| crystal | case | method | remark | bond strength (BDE, 0 K) [eV] |
|---|---|---|---|---|
| gas-phase dissociation TaCl3(OEt) → TaCl3 + OEt | - | r²SCAN-D4//ωB97X-D3(BJ) | not checked against measurements; a ground state's spin is unsure; a structure keeps a stray imaginary mode | 4.44 |
| the gas-phase dissociation ZnMe(hfac) → ZnMe + hfac | hfac: hexafluoroacetylacetonato | B2GP-PLYP-D3(BJ)//ωB97X-D3(BJ) | not checked against measurements | 4.64 |
| gas-phase dissociation GeCl2(NHMe2) → GeCl2 + HNMe2 | - | r²SCAN-D4//ωB97X-D3(BJ) | not checked against measurements | 1.19 |
| the gas-phase dissociation CH2SiH3 → SiH3CH + H | parent molecule: silylmethyl radical | CCSD(T)//ωB97X-D3(BJ) | not checked against measurements | 4.39 |